BiAlO$_{3}$ (space group R3c), at the lattice parameters of BiFeO$_{3}$ / HSE06 hybrid DFT / calculated E$_{gap}$: 4.2 eV
Mg$_{3}$HgSSe$_{3}$ (space group Pm) / DFT (PBEsol) / calculated E$_{gap}$: 1.3 eV
Cd$_{7}$BeS$_{6}$Se$_{2}$ (space group P3m1), -2% isotropic strain within the (11-20) plane / r2SCAN meta-GGA / calculated E$_{gap}$: 1.2 eV
C6H10Cl4N4Pt (space group P-1), at 2 GPa / HSE06+D3 / calculated E$_{gap}$: 3.9 eV
Cs$_{2}$BaO$_{2}$ (space group P-1) / HSE06 hybrid DFT / calculated E$_{gap}$: 2.3 eV
Y2RePt3Si4 (space group P-4m2), +4.5% biaxial strain in the (001) plane / DFT-LDA / calculated E$_{gap}$: 0.0 eV
Ba$_{2}$Bi$_{2}$O$_{7}$ (space group C2/m), -2.4% isotropic strain within the (010) plane / HSE06 hybrid DFT / calculated E$_{gap}$: 2.6 eV
hexagonal tantalum diboride, +3.6% [11-20] uniaxial strain / optB88-vdW / calculated E$_{gap}$: 0.0 eV [observed: unstrained TaB2 (P6/mmm): band gap 0 eV (metallic, no gap)]
UPt$_{4}$B (space group P6/mmm) / HSEsol / calculated E$_{gap}$: 0.0 eV
Al$_{6}$BAs$_{7}$ (space group R3m), +0.75% isotropic strain within the (0001) plane / HSE06 hybrid DFT / calculated E$_{gap}$: 1.1 eV
CdRhF$_{6}$ (space group P-31c) / HSE06 hybrid DFT / calculated E$_{gap}$: 2.2 eV
FeC$_{6}$Ge$_{2}$N$_{6}$ (space group P-3) / RS-DDH (remark: doubtful: the cell's symmetry or starting geometry may have kept it from a lower structure) / calculated E$_{gap}$: 5.9 eV
In$_{2}$Au$_{4}$SbP (space group I4/mmm) / AM05 / calculated E$_{gap}$: 0.0 eV
WAlS4 (space group Pmmm) / HSE06 hybrid DFT / calculated E$_{gap}$: 0.0 eV
NiMoSb$_{2}$ (space group P6$_{3}$/mmc) / SCAN / calculated E$_{gap}$: 0.0 eV
AlB2As3 (space group P63mc) / HSE06 hybrid DFT / calculated E$_{gap}$: 0.9 eV